Computed values

Task: estimate the r²SCAN+rVV10 result for BiCu$_3$Se$_4$ (No. 121).
Answer: calculated E$_g$ 0.00 eV

Task: estimate the DFT-r2SCAN result for Sc3FeC4 (Immm).
Answer: calculated density 4.42 g/cm^3, formation energy with respect to competing phases -17 meV/atom, cohesive energy of the solid 6.40 eV atom⁻¹ and density of states at the Fermi energy 0.25 per eV per atom